Simulation summary

We ran r2SCAN meta-GGA on Co₅Ga₆ (Immm) and found that its ΔHf is -0.18 eV/atom. When Ca₃TbAlTi₃O₁₂ (Pc) is calculated with HSE06 hybrid DFT, the ΔHf is -3.32 eV/atom. When TiGeRuO₆ (Pc) is calculated with r2SCAN meta-GGA, the ΔHf is -2.10 eV/atom. We ran r2SCAN meta-GGA on BaMoAgP3 (P-1) and found that its ΔHf is -0.55 eV/atom. When Cu₂TiO₄ (Imma) is calculated with r2SCAN+U, the ΔHf is -1.78 eV/atom. We ran r2SCAN+U on Ti2RuO5 (C2/c) and found that its ΔHf is -2.61 eV/atom. We ran r2SCAN meta-GGA on ordered Zr₂Ta₀.₅Nb₀.₅N₃ (Pm) and found that its ΔHf is -1.70 eV/atom. We ran r2SCAN meta-GGA on LiInF₄ (P2/c) and found that its ΔHf is -2.93 eV/atom. We ran r2SCAN+rVV10 on CuGaMoO₅ (Pca2₁) and found that its ΔHf is -1.80 eV/atom. We ran r2SCAN+rVV10 on AlC₃N₅ (Pmmn) and found that its ΔHf is -0.18 eV/atom. We ran r2SCAN+rVV10 on CuMg₃SbF₅ (P2₁) and found that its ΔHf is -2.89 eV/atom. When Y2Mn2Te5 (Cm) is calculated with r2SCAN+rVV10, the ΔHf is -1.17 eV/atom. We ran r2SCAN+rVV10 on Ag₂MgO₂ (P4₁2₁2) and found that its ΔHf is -1.25 eV/atom. We ran r2SCAN+U on IrMoO6 (R-3) and found that its ΔHf is -1.24 eV/atom. When LaYMo₂N₆ (Pc) is calculated with r2SCAN meta-GGA, the ΔHf is -1.06 eV/atom. When RhNbF8 (P-1) is calculated with r2SCAN+rVV10, the ΔHf is -2.71 eV/atom. When Cu₇MgO₈ (P-1) is calculated with r2SCAN+U+rVV10, the ΔHf is -1.06 eV/atom. We ran r2SCAN meta-GGA on BaTiO (Cmcm) and found that its ΔHf is -1.86 eV/atom. We ran r2SCAN meta-GGA on LiFeAl3As4 (R3m) and found that its ΔHf is -0.47 eV/atom. We ran r2SCAN+rVV10 on AgAuO·H₂O (P2₁) and found that its ΔHf is -0.58 eV/atom. We ran LAK on ordered SrMg₁.₅Zn₀.₅P₂ (Pm) and found that its ΔHf is -1.05 eV/atom. When FeSi3P5 (P1) is calculated with r2SCAN+rVV10, the ΔHf is -0.22 eV/atom. We ran r2SCAN+rVV10 on FeTa3N6 (C2/m) and found that its ΔHf is -1.04 eV/atom. When CoBe₂ (I4/mmm) is calculated with r2SCAN meta-GGA, the ΔHf is -0.19 eV/atom. We ran r2SCAN+rVV10 on Tl₂V₂O₇ (Fd-3m) and found that its ΔHf is -1.86 eV/atom. When Fr₂Te (Fm-3m) is calculated with r2SCAN meta-GGA, the ΔHf is -1.15 eV/atom. We ran r2SCAN+rVV10 on ZrRu₂O₇ (C2/c) and found that its ΔHf is -1.83 eV/atom. We ran r2SCAN meta-GGA on CrNiC (Pmc2₁) and found that its ΔHf is 0.16 eV/atom. We ran r2SCAN meta-GGA on HfFeCu₂ (P1) and found that its ΔHf is -0.17 eV/atom. We ran r2SCAN meta-GGA on InZr₂SiN₅ (P2/c) and found that its ΔHf is -1.26 eV/atom. When GeSi₂N₄ (P6₃/m) is calculated with r2SCAN meta-GGA, the ΔHf is -0.91 eV/atom. We ran r2SCAN+rVV10 on ScSbS3 (P21/m) and found that its ΔHf is -1.20 eV/atom.